DFT results

We ran r2SCAN on a neutral Bi vacancy (site 1 of 3) in RhAu2Bi4 (space group C2/m) (28-atom cell, from the pure elements) and found that its defect formation enthalpy ΔH_f is 1.5 eV.
We ran r²SCAN-L on a neutral H interstitial in VMo3N4 (space group P-6m2) (32-atom cell, from the pure elements) (remark: doubtful: it includes the strain energy of another functional's geometry) and found that its defect formation enthalpy ΔH_f is 1.1 eV.
When a neutral Co monovacancy (V(Co)) in tetragonal Al2CoCuIr2Ti2 (space group P-4m2, No. 115) (32-atom simulation cell, with respect to the elemental phases) is calculated with PBEsol, the defect formation enthalpy ΔH_f is 0.6 eV.
When neutral Ru on the Na site (Ru(Na)) in trigonal F6Na2Ru (space group P-31m, No. 162) (27-atom simulation cell, with respect to the elemental phases) is calculated with SevenNet-0 (machine-learned potential), the defect formation enthalpy ΔH_f is 5.2 eV.
When a neutral Cu monovacancy (V(Cu)) (10-fold site) in trigonal CaCu6Sb4 (space group P3, No. 143) (33-atom simulation cell, with respect to the elemental phases) is calculated with HSE06 (remark: doubtful: it includes the strain energy of another functional's geometry), the defect formation enthalpy ΔH_f is 0.3 eV.
We ran r²SCAN+D3(BJ)-ATM on a neutral Se monovacancy (V(Se)) (site 3 of 4) in trigonal Hf3S2Se8Sn2 (space group P-3m1, No. 164) (45-atom simulation cell, with respect to the elemental phases) (remark: doubtful: it includes the strain energy of another functional's geometry) and found that its defect formation enthalpy ΔH_f is 4.0 eV.
We ran vdW-DF3-opt2 on a neutral Bi monovacancy (V(Bi)) (site 2 of 2) in triclinic Bi2Se3 (space group P-1, No. 2) (in the bismuth-rich limit, using a cell of 30 atoms) (remark: doubtful: it includes the strain energy of another functional's geometry) and found that its defect formation enthalpy ΔH_f is 3.8 eV.
When neutral H at an interstitial site (H(i)) in tetragonal LaSiZn (space group I4_1md, No. 109) (30-atom simulation cell, with respect to the elemental phases) is calculated with r2SCAN, the defect formation enthalpy ΔH_f is -0.8 eV.
We ran PET-OMAD-S (machine-learned potential) on a neutral Hf monovacancy (V(Hf)) (next to 3 C and 3 N) in monoclinic C2Hf3N2Zr (space group C2/m, No. 12) (32-atom simulation cell, with respect to the elemental phases) and found that its defect formation enthalpy ΔH_f is 5.6 eV.
When the neutral Au self-interstitial (Au(i)) in tetragonal AuSbSr2 (space group P4/mmm, No. 123) (32-atom simulation cell, with respect to the elemental phases) is calculated with SOGGA (remark: doubtful: it includes the strain energy of another functional's geometry), the defect formation enthalpy ΔH_f is -0.1 eV.
When a neutral Sn monovacancy (V(Sn)) (site 1 of 3) in tetragonal AgAu3La2Sn4 (space group P-4m2, No. 115) (30-atom simulation cell, with respect to the elemental phases) is calculated with HSE06 (remark: doubtful: it includes the strain energy of another functional's geometry), the defect formation enthalpy ΔH_f is 0.8 eV.
When neutral Te on the Se site (Te(Se)) (site 3 of 3) in monoclinic Hf2Se3Te (space group P2/m, No. 10) (24-atom simulation cell, with respect to the elemental phases) is calculated with rVV10, the defect formation enthalpy ΔH_f is 0.8 eV.
We ran TM on the neutral Pt self-interstitial (Pt(i)) in trigonal Pt5Se8Te2 (space group P-3m1, No. 164) (45-atom simulation cell, with respect to the elemental phases) (remark: doubtful: it includes the strain energy of another functional's geometry) and found that its defect formation enthalpy ΔH_f is 1.3 eV.
We ran PBEsol on a neutral La monovacancy (V(La)) in tetragonal Al2LaSi2 (space group I4/mmm, No. 139) (45-atom simulation cell, with respect to the elemental phases) and found that its defect formation enthalpy ΔH_f is 3.1 eV.
When a neutral Co monovacancy (V(Co)) in tetragonal Co4Fe3Pt (space group I4/mmm, No. 139) (32-atom simulation cell, with respect to the elemental phases) is calculated with r2SCAN, the defect formation enthalpy ΔH_f is 1.6 eV.
We ran MACE-MPA-0+D3(BJ) (machine-learned potential) on a neutral Al interstitial in Ga2Al5P7 (space group Imm2) (28-atom cell, from the pure elements) and found that its defect formation enthalpy ΔH_f is 2.8 eV.